DFT results

We ran PBEsol on a neutral Sb antisite on the As site (site 4 of 4) in Ga₃Al₂As₄Sb (space group R3m) (periodic cell with 30 atoms) and found that its mean outward relaxation of the nearest neighbours around the defect is 0.144 Å and its largest displacement of a host atom is 0.152 Å.

When a neutral Cd-on-Te antisite in PbCdTe2 (space group R-3m) (28-atom cell) is calculated with PBEsol, the mean outward relaxation of the nearest neighbours around the defect is 0.052 Å and the largest displacement of a host atom is 0.142 Å.

We ran r²SCAN on a neutral Zn vacancy (next to 3 Al, 6 Pt and 4 Zn) in Pt₃Zn₃Al₂ (space group Pm) (periodic cell with 32 atoms) and found that its mean outward relaxation of the nearest neighbours around the defect is -0.042 Å and its largest displacement of a host atom is 0.130 Å.

When a neutral O vacancy (next to 2 Ge and 1 Ti) in HfTiGe2O8 (space group Immm) (36-atom cell) is calculated with r²SCAN, the mean outward relaxation of the nearest neighbours around the defect is 0.116 Å and the largest displacement of a host atom is 0.396 Å.

We ran LDA on a neutral O vacancy (next to 3 Al and 1 Ga) in InGaAl₂O₆ (space group Cm) (periodic cell with 30 atoms) and found that its mean outward relaxation of the nearest neighbours around the defect is -0.069 Å and its largest displacement of a host atom is 0.853 Å.

We ran PBEsol on a neutral Ge vacancy (site 1 of 2) in Ge₅SiN₈ (space group I4̄) (periodic cell with 28 atoms) and found that its mean outward relaxation of the nearest neighbours around the defect is 0.015 Å and its largest displacement of a host atom is 0.136 Å.

We ran r²SCAN on a neutral C vacancy (next to 3 Si and 1 Sn) in GeSi₂C₂Sn (space group Cm) (periodic cell with 36 atoms) and found that its mean outward relaxation of the nearest neighbours around the defect is -0.075 Å and its largest displacement of a host atom is 0.471 Å.

When a neutral Ti antisite on the Hf site in HfTiN (space group Cmmm) (periodic cell with 24 atoms) is calculated with PBE, the mean outward relaxation of the nearest neighbours around the defect is -0.051 Å and the largest displacement of a host atom is 0.067 Å.

When a neutral Cs vacancy in Cs₂NbF₆ (space group P3̄m1) (periodic cell with 27 atoms) is calculated with PBE, the mean outward relaxation of the nearest neighbours around the defect is 0.075 Å and the largest displacement of a host atom is 0.291 Å.

We ran r²SCAN on a neutral Hf vacancy (site 1 of 2) in Hf₂Si₃C₅ (space group P3m1) (periodic cell with 30 atoms) and found that its mean outward relaxation of the nearest neighbours around the defect is -0.059 Å and its largest displacement of a host atom is 0.166 Å.

When a neutral O vacancy in wurtzite MgO (space group P6₃mc) (periodic cell with 36 atoms) is calculated with PBEsol, the mean outward relaxation of the nearest neighbours around the defect is 0.003 Å and the largest displacement of a host atom is 0.040 Å.

We ran PBEsol on a neutral Se vacancy (site 4 of 4) in CsAsSe2 (space group P21/c) (32-atom cell) and found that its mean outward relaxation of the nearest neighbours around the defect is -0.369 Å and its largest displacement of a host atom is 2.295 Å.